{"compound": "PtMgBi2O6", "space_group": "No. 14", "method": "r2SCAN shifted to the HSE06 gap", "zero-frequency electronic refractive index": 2.48, "clamped-ion dielectric permittivity ε(∞)": 6.15, "589 nm refractive index": 2.61, "long-wavelength refractive-index anisotropy": 0.156, "birefringence (λ = 589 nm)": 0.195, "V_d": 14}
{"compound": "RuRb4O4", "space_group": "No. 12", "method": "r2SCAN shifted to the HSE06 gap", "zero-frequency electronic refractive index": 1.91, "clamped-ion dielectric permittivity ε(∞)": 3.64, "589 nm refractive index": 2.09, "long-wavelength refractive-index anisotropy": 0.274, "birefringence (λ = 589 nm)": 0.377, "absorption threshold for vertical transitions at α = 1 μm⁻¹ [eV]": 2.12}
{"compound": "Sn3In2F8", "space_group": "No. 15", "method": "r2SCAN+rVV10 shifted to the HSE06 gap", "zero-frequency electronic refractive index": 1.86, "clamped-ion dielectric permittivity ε(∞)": 3.45, "589 nm refractive index": 1.95, "long-wavelength refractive-index anisotropy": 0.140, "birefringence (λ = 589 nm)": 0.196, "V_d": 12}
{"compound": "Ga2ZrF6", "space_group": "C2/m", "method": "r2SCAN+rVV10 shifted to the HSE06 gap", "zero-frequency electronic refractive index": 1.85, "clamped-ion dielectric permittivity ε(∞)": 3.42, "589 nm refractive index": 1.96, "long-wavelength refractive-index anisotropy": 0.336, "birefringence (λ = 589 nm)": 0.494, "V_d": 8.9}
{"compound": "CoBaN3", "space_group": "No. 12", "method": "r2SCAN shifted to the HSE06 gap", "zero-frequency electronic refractive index": 2.49, "clamped-ion dielectric permittivity ε(∞)": 6.20, "589 nm refractive index": 3.07, "long-wavelength refractive-index anisotropy": 1.298, "birefringence (λ = 589 nm)": 1.623, "absorption threshold for vertical transitions at α = 1 μm⁻¹ [eV]": 2.10}
{"compound": "C20H22N2O", "space_group": "No. 1", "method": "r2SCAN+rVV10 shifted to the HSE06 gap", "zero-frequency electronic refractive index": 1.73, "clamped-ion dielectric permittivity ε(∞)": 3.00, "589 nm refractive index": 1.77, "long-wavelength refractive-index anisotropy": 0.089, "birefringence (λ = 589 nm)": 0.105, "V_d": 24}
{"compound": "PuLa2Li3Se6", "space_group": "No. 12", "method": "r2SCAN+rVV10 shifted to the HSE06 gap", "zero-frequency electronic refractive index": 2.37, "clamped-ion dielectric permittivity ε(∞)": 5.62, "589 nm refractive index": 2.50, "long-wavelength refractive-index anisotropy": 0.122, "birefringence (λ = 589 nm)": 0.154, "absorption threshold for vertical transitions at α = 1 μm⁻¹ [eV]": 2.62}
{"compound": "VO3H2", "space_group": "No. 15", "method": "r2SCAN+U+rVV10 shifted to the HSE06 gap", "zero-frequency electronic refractive index": 1.96, "clamped-ion dielectric permittivity ε(∞)": 3.85, "589 nm refractive index": 2.01, "long-wavelength refractive-index anisotropy": 0.388, "birefringence (λ = 589 nm)": 0.420, "V_d": 30, "experiment": "refractive index 1.9 (duttonite, at 589 nm, mineral optical data)"}
{"compound": "Ga2ZnTe4", "space_group": "No. 121", "method": "r2SCAN+rVV10 shifted to the HSE06 gap", "zero-frequency electronic refractive index": 3.00, "clamped-ion dielectric permittivity ε(∞)": 9.03, "589 nm refractive index": 3.48, "long-wavelength refractive-index anisotropy": 0.036, "birefringence (λ = 589 nm)": 0.040, "absorption threshold for vertical transitions at α = 1 μm⁻¹ [eV]": 1.48}
{"compound": "Cs3TlHg2Br8", "space_group": "P-3m1", "method": "r2SCAN+rVV10 shifted to the HSE06 gap", "zero-frequency electronic refractive index": 1.93, "clamped-ion dielectric permittivity ε(∞)": 3.73, "589 nm refractive index": 2.06, "long-wavelength refractive-index anisotropy": 0.114, "birefringence (λ = 589 nm)": 0.117, "absorption threshold for vertical transitions at α = 1 μm⁻¹ [eV]": 3.05}
{"compound": "InLaNa2Cl6", "space_group": "No. 146", "method": "r2SCAN+rVV10 shifted to the HSE06 gap", "zero-frequency electronic refractive index": 1.76, "clamped-ion dielectric permittivity ε(∞)": 3.11, "589 nm refractive index": 1.80, "long-wavelength refractive-index anisotropy": 0.014, "birefringence (λ = 589 nm)": 0.014, "V_d": 27}
{"compound": "LiNH7B", "space_group": "No. 62", "method": "r2SCAN+rVV10 shifted to the HSE06 gap", "zero-frequency electronic refractive index": 1.49, "clamped-ion dielectric permittivity ε(∞)": 2.21, "589 nm refractive index": 1.50, "long-wavelength refractive-index anisotropy": 0.022, "birefringence (λ = 589 nm)": 0.022, "V_d": 55}
{"compound": "FeK3O2", "space_group": "No. 92", "method": "r2SCAN shifted to the HSE06 gap", "zero-frequency electronic refractive index": 1.90, "clamped-ion dielectric permittivity ε(∞)": 3.60, "589 nm refractive index": 2.06, "long-wavelength refractive-index anisotropy": 0.029, "birefringence (λ = 589 nm)": 0.057, "absorption threshold for vertical transitions at α = 1 μm⁻¹ [eV]": 2.66}
{"compound": "RuOF2", "space_group": "No. 14", "method": "r2SCAN shifted to the HSE06 gap", "zero-frequency electronic refractive index": 2.50, "clamped-ion dielectric permittivity ε(∞)": 6.25, "589 nm refractive index": 3.32, "long-wavelength refractive-index anisotropy": 0.926, "birefringence (λ = 589 nm)": 1.922, "absorption threshold for vertical transitions at α = 1 μm⁻¹ [eV]": 2.13}
{"compound": "K7NbP4", "space_group": "Pmn21", "method": "r2SCAN+rVV10 shifted to the HSE06 gap", "zero-frequency electronic refractive index": 2.42, "clamped-ion dielectric permittivity ε(∞)": 5.88, "589 nm refractive index": 3.15, "long-wavelength refractive-index anisotropy": 0.042, "birefringence (λ = 589 nm)": 0.097, "absorption threshold for vertical transitions at α = 1 μm⁻¹ [eV]": 2.16}
{"compound": "ordered Na0.5Li0.5InTe2", "space_group": "No. 82", "method": "r2SCAN+rVV10 shifted to the HSE06 gap", "zero-frequency electronic refractive index": 2.49, "clamped-ion dielectric permittivity ε(∞)": 6.19, "589 nm refractive index": 2.82, "long-wavelength refractive-index anisotropy": 0.001, "birefringence (λ = 589 nm)": 0.061, "absorption threshold for vertical transitions at α = 1 μm⁻¹ [eV]": 2.33}
{"compound": "Rb4O2Br3", "space_group": "No. 15", "method": "r2SCAN+rVV10 shifted to the HSE06 gap", "zero-frequency electronic refractive index": 1.55, "clamped-ion dielectric permittivity ε(∞)": 2.42, "589 nm refractive index": 1.57, "long-wavelength refractive-index anisotropy": 0.021, "birefringence (λ = 589 nm)": 0.024, "V_d": 39}
{"compound": "In4B6O15", "space_group": "No. 146", "method": "r2SCAN shifted to the HSE06 gap", "zero-frequency electronic refractive index": 1.62, "clamped-ion dielectric permittivity ε(∞)": 2.62, "589 nm refractive index": 1.64, "long-wavelength refractive-index anisotropy": 0.024, "birefringence (λ = 589 nm)": 0.025, "V_d": 57}
{"compound": "Hf6CoCl15", "space_group": "No. 229", "method": "r2SCAN shifted to the HSE06 gap", "zero-frequency electronic refractive index": 2.27, "clamped-ion dielectric permittivity ε(∞)": 5.16, "589 nm refractive index": 2.79, "absorption threshold for vertical transitions at α = 1 μm⁻¹ [eV]": 2.09, "computed offset of the absorption onset above the band gap [eV]": 0.00, "absorption threshold for vertical transitions at α = 10 μm⁻¹ [eV]": 2.33}
{"compound": "Rb2GeF6", "space_group": "No. 164", "method": "r2SCAN shifted to the HSE06 gap", "zero-frequency electronic refractive index": 1.44, "clamped-ion dielectric permittivity ε(∞)": 2.07, "589 nm refractive index": 1.45, "long-wavelength refractive-index anisotropy": 0.010, "birefringence (λ = 589 nm)": 0.010, "V_d": 110, "experiment": "Rb2GeF6 (phase not stated): refractive index 1.3961 (at 589 nm, middle principal value)"}
{"compound": "wurtz-kesterite SnZnLi2S4", "method": "r2SCAN shifted to the HSE06 gap", "zero-frequency electronic refractive index": 2.18, "clamped-ion dielectric permittivity ε(∞)": 4.73, "589 nm refractive index": 2.27, "long-wavelength refractive-index anisotropy": 0.022, "birefringence (λ = 589 nm)": 0.028, "V_d": 16}
{"compound": "Sn3O4", "space_group": "No. 55", "method": "r2SCAN shifted to the HSE06 gap", "zero-frequency electronic refractive index": 2.29, "clamped-ion dielectric permittivity ε(∞)": 5.24, "589 nm refractive index": 2.48, "long-wavelength refractive-index anisotropy": 0.377, "birefringence (λ = 589 nm)": 0.557, "absorption threshold for vertical transitions at α = 1 μm⁻¹ [eV]": 2.78}
{"compound": "CaBa2O2I2", "space_group": "No. 139", "method": "r2SCAN+rVV10 shifted to the HSE06 gap", "zero-frequency electronic refractive index": 1.99, "clamped-ion dielectric permittivity ε(∞)": 3.95, "589 nm refractive index": 2.03, "long-wavelength refractive-index anisotropy": 0.020, "birefringence (λ = 589 nm)": 0.025, "V_d": 30}
{"compound": "Rb6Au2H3Br", "space_group": "C2/m", "method": "r2SCAN+rVV10 shifted to the HSE06 gap", "zero-frequency electronic refractive index": 2.09, "clamped-ion dielectric permittivity ε(∞)": 4.36, "589 nm refractive index": 2.76, "long-wavelength refractive-index anisotropy": 0.400, "birefringence (λ = 589 nm)": 1.597, "absorption threshold for vertical transitions at α = 1 μm⁻¹ [eV]": 2.17}